First-principles data

an O vacancy with added H near the interface of amorphous Al2O3 on amorphous InGaZn4O7, 2.2 Å into the amorphous InGaZn4O7 from interface 1 by HSE (remark: one site in one model; the glass itself may hold the carrier; the passivant doesn't stay bonded at the defect; includes a wider rearrangement of the stack; its depth differs with its charge; this method missed its lab check) -> defect level (+3/+1) above EV of a-InGaZn₄O₇ 1.77 eV